Computed values

DFT-r2SCAN predicts that LaIr2Si in No. 141 has an absorption of a small sphere in water (400 to 700 nm) of 13 μm²/μm³ and an absorption of a small sphere in water (700 to 1350 nm) of 3.9 μm²/μm³. DFT-r2SCAN gives NaY(CN2)2 in No. 60 a nearest neighbours (C–N) of 1.21 Å, a nearest neighbours (Y–N) of 2.32 Å and a nearest neighbours (Na–N) of 2.51 Å.